Computed values

[HSE06 ΔSCF on r2SCAN geometries] non-crystalline In–Ga–Zn oxide with [In]:[Ga]:[Zn] = 3:1:1, In atom (with a share of the trapped electrons; neighbours O at 2.16, 2.22, 2.25, 2.32 and 2.33 Å; nearest metal In at 2.88 Å; 1.8 Å from the defect) at an O vacancy (charge 0; the missing O was bonded to 3 In; nearest metals In at 1.7 Å, In at 1.8 Å, In at 2.2 Å, In at 3.2 Å and Ga at 3.6 Å) (remark: not checked against measurements; a learned potential made the glass): core-level In 3d binding-energy shift (relative to its element's mean in the defect-free film) = -0.43 eV
[HSE06 ΔSCF on r2SCAN geometries] non-crystalline In–Ga–Zn oxide with [In]:[Ga]:[Zn] = 1:3:6, In atom (neighbours O at 2.02, 2.11, 2.11, 2.25, 2.27 and 2.37 Å; nearest metal Ga at 2.93 Å), defect-free, melt-quenched sample 3 (remark: not checked against measurements; a learned potential made the glass): core-level In 3d binding-energy shift (relative to its element's mean in the defect-free film) = -0.02 eV
[LAK ΔSCF on r2SCAN geometries] indium gallium oxide (amorphous, 1 In per 5 Ga), In atom (with a share of the trapped electrons; neighbours O at 2.09, 2.21, 2.27 and 2.51 Å; nearest metal In at 2.77 Å; 4.6 Å from the defect) at interstitial H (charge -1; as a hydroxyl; nearest metals Ga at 2.4 Å, Ga at 2.7 Å, In at 2.7 Å, Ga at 2.9 Å and Ga at 3.6 Å) (remark: not checked against measurements; a learned potential made the glass; metals trap two of the electrons, and in HSE06 such forms are almost never as stable as charge +1; includes a lasting rearrangement of the glass; without the cell's charged background, about 0.2 eV higher per unit of positive charge): core-level In 3d binding-energy shift (relative to its element's mean in the defect-free film) = -0.42 eV
[HSE06 ΔSCF] amorphous SiO2 on amorphous InGaZnO4, In atom (bonded to 6 O at 2.09 to 2.31 Å; 2.2 Å into the amorphous InGaZnO4 from the interface) in a stack (remark: atoms' shifts narrowly missed their lab check; one small model of the interface): core-level In 3d binding-energy shift (relative to the mean line inside the amorphous InGaZnO4) = 0.44 eV
[r2SCAN ΔSCF] non-crystalline In–Ga–Zn oxide with [In]:[Ga]:[Zn] = 2:1:1, In atom (neighbours O at 2.06, 2.14, 2.19, 2.28, 2.30 and 2.42 Å; nearest metal Zn at 3.03 Å), defect-free, melt-quenched sample 4 (remark: not checked against measurements; a learned potential made the glass): core-level In 3d binding-energy shift (relative to its element's mean in the defect-free film) = 0.18 eV
[LAK ΔSCF on r2SCAN geometries] low-density amorphous InGaZnO4 (5.24 g/cm³), In atom (neighbours O at 2.10, 2.10, 2.11, 2.18 and 2.19 Å; nearest metal Zn at 2.96 Å), defect-free, melt-quenched sample 8 (remark: not checked against measurements; a learned potential made the glass): core-level In 3d binding-energy shift (relative to its element's mean in the defect-free film) = -0.35 eV
[r2SCAN ΔSCF] amorphous In-Ga-Zn oxide (In:Ga:Zn = 10:1:1), In atom (with a share of the trapped electrons; neighbours O at 2.10, 2.19, 2.29 and 2.38 Å; nearest metal Ga at 3.05 Å; 4.1 Å from the defect) at interstitial H (charge -1; as a hydroxyl; nearest metals Zn at 2.3 Å, Ga at 2.4 Å, In at 2.6 Å, In at 2.6 Å and In at 2.9 Å) (remark: not checked against measurements; a learned potential made the glass; it may ionize in a larger cell; metals trap two of the electrons, and in HSE06 such forms are almost never as stable as charge +1; includes a lasting rearrangement of the glass; without the cell's charged background, about 0.2 eV higher per unit of positive charge): core-level In 3d binding-energy shift (relative to its element's mean in the defect-free film) = -0.38 eV
[LAK ΔSCF on r2SCAN geometries] indium gallium oxide (amorphous, 3 In per 1 Ga), In atom (with a share of the trapped electrons; neighbours O at 2.10, 2.17, 2.20 and 2.47 Å; nearest metal In at 2.86 Å; 2.66 Å from the defect) at interstitial H (charge -1; as a hydroxyl; nearest metals Ga at 2.4 Å, Ga at 2.5 Å, In at 2.7 Å, Ga at 2.8 Å and In at 3.0 Å) (remark: not checked against measurements; a learned potential made the glass; it may ionize in a larger cell; metals trap two of the electrons, and in HSE06 such forms are almost never as stable as charge +1; includes a lasting rearrangement of the glass; without the cell's charged background, about 0.2 eV higher per unit of positive charge): core-level In 3d binding-energy shift (relative to its element's mean in the defect-free film) = -0.51 eV
[r2SCAN ΔSCF] indium zinc oxide (amorphous, 1 In per 2 Zn), In atom (neighbours O at 2.06, 2.11, 2.14, 2.17 and 2.20 Å; nearest metal Zn at 2.99 Å; 2.36 Å from the defect) at an O vacancy (charge +2; the missing O was bonded to 3 In and 2 Zn; nearest metals Zn at 2.2 Å, In at 2.4 Å, In at 2.4 Å, Zn at 2.4 Å and In at 2.6 Å) (remark: not checked against measurements; a learned potential made the glass; without the cell's charged background, about 0.2 eV higher per unit of positive charge): core-level In 3d binding-energy shift (relative to its element's mean in the defect-free film) = 0.20 eV
[LAK ΔSCF on r2SCAN geometries] indium gallium oxide (amorphous, 1 In per 1 Ga), In atom (with a share of the trapped electrons; neighbours O at 2.09, 2.11, 2.11 and 2.13 Å; nearest metal In at 2.83 Å; 2.08 Å from the defect) at an O vacancy holding one H (charge -1; as H on metal; the missing O was bonded to 2 In and 1 Ga; nearest metals In at 1.8 Å, In at 2.1 Å, Ga at 2.1 Å, In at 3.7 Å and Ga at 3.7 Å) (remark: not checked against measurements; a learned potential made the glass; metals trap two of the electrons, and in HSE06 such forms are almost never as stable as charge +1; without the cell's charged background, about 0.2 eV higher per unit of positive charge): core-level In 3d binding-energy shift (relative to its element's mean in the defect-free film) = -0.38 eV
[HSE06 ΔSCF on r2SCAN geometries] amorphous In-Ga-Zn oxide (In:Ga:Zn = 4:1:1), In atom (neighbours O at 2.10, 2.14, 2.18, 2.21 and 2.23 Å; H at 2.05 Å; nearest metal In at 3.21 Å; 2.05 Å from the defect) at an O vacancy holding two H (charge +2; as one H on metal and a hydroxyl; the missing O was bonded to 3 In and 1 Ga; nearest metals In at 2.2 Å, In at 2.2 Å, In at 2.3 Å, Ga at 2.4 Å and In at 3.1 Å) (remark: not checked against measurements; a learned potential made the glass; without the cell's charged background, about 0.2 eV higher per unit of positive charge): core-level In 3d binding-energy shift (relative to its element's mean in the defect-free film) = -0.03 eV
[HSE06 ΔSCF on r2SCAN geometries] non-crystalline In–Ga–Zn oxide with [In]:[Ga]:[Zn] = 3:2:1, In atom (with a share of the trapped electrons; neighbours O at 2.10, 2.16, 2.22 and 2.31 Å; nearest metal In at 2.82 Å; 5.3 Å from the defect) at interstitial H (charge -1; as a hydroxyl; nearest metals In at 2.6 Å, In at 2.7 Å, In at 2.9 Å, In at 2.9 Å and Ga at 3.2 Å) (remark: not checked against measurements; a learned potential made the glass; it may ionize in a larger cell; metals trap two of the electrons, and in HSE06 such forms are almost never as stable as charge +1; without the cell's charged background, about 0.2 eV higher per unit of positive charge): core-level In 3d binding-energy shift (relative to its element's mean in the defect-free film) = -0.68 eV
[LAK ΔSCF on r2SCAN geometries] amorphous In-Ga-Zn oxide (In:Ga:Zn = 1:1:2), In atom (with a share of the trapped electrons; neighbours O at 2.10, 2.14, 2.20 and 2.43 Å; nearest metal Zn at 2.76 Å; 3.35 Å from the defect) at an O vacancy holding one H (charge -1; as H on metal; the missing O was bonded to 1 In, 1 Ga and 2 Zn; nearest metals Zn at 1.9 Å, Zn at 1.9 Å, In at 2.5 Å, Ga at 2.9 Å and In at 3.4 Å) (remark: not checked against measurements; a learned potential made the glass; it may ionize in a larger cell; metals trap two of the electrons, and in HSE06 such forms are almost never as stable as charge +1; includes a lasting rearrangement of the glass; without the cell's charged background, about 0.2 eV higher per unit of positive charge): core-level In 3d binding-energy shift (relative to its element's mean in the defect-free film) = -0.59 eV
[HSE06 ΔSCF on r2SCAN geometries] non-crystalline In–Ga–Zn oxide with [In]:[Ga]:[Zn] = 2:2:1, In atom (with a share of the trapped electrons; neighbours O at 2.15, 2.17, 2.19 and 2.30 Å; nearest metal In at 2.91 Å; 2.95 Å from the defect) at interstitial H (charge -1; as a hydroxyl; nearest metals Zn at 2.5 Å, Ga at 2.5 Å, In at 2.8 Å, Zn at 2.8 Å and In at 3.0 Å) (remark: not checked against measurements; a learned potential made the glass; metals trap two of the electrons, and in HSE06 such forms are almost never as stable as charge +1; without the cell's charged background, about 0.2 eV higher per unit of positive charge): core-level In 3d binding-energy shift (relative to its element's mean in the defect-free film) = -0.19 eV
[HSE06 ΔSCF on r2SCAN geometries] amorphous In2O3 (a-In2O3), In atom (with a share of the trapped electrons; neighbours O at 2.18, 2.19, 2.20 and 2.25 Å; nearest metal In at 3.04 Å; 2.29 Å from the defect) at interstitial H (charge -1; as a hydroxyl; nearest metals In at 2.3 Å, In at 2.6 Å, In at 2.7 Å, In at 2.8 Å and In at 3.0 Å) (remark: not checked against measurements; a learned potential made the glass; it may ionize in a larger cell; metals trap two of the electrons, and in HSE06 such forms are almost never as stable as charge +1; includes a lasting rearrangement of the glass; without the cell's charged background, about 0.2 eV higher per unit of positive charge): core-level In 3d binding-energy shift (relative to its element's mean in the defect-free film) = 0.01 eV
[HSE06 ΔSCF] amorphous InGaZnO4 capped with amorphous Al2O3, In atom (bonded to 6 O at 2.05 to 2.38 Å; 3.5 Å into the amorphous InGaZnO4 from the interface) in a stack (remark: atoms' shifts narrowly missed their lab check; one small model of the interface): core-level In 3d binding-energy shift (relative to the mean line inside the amorphous InGaZnO4) = -0.10 eV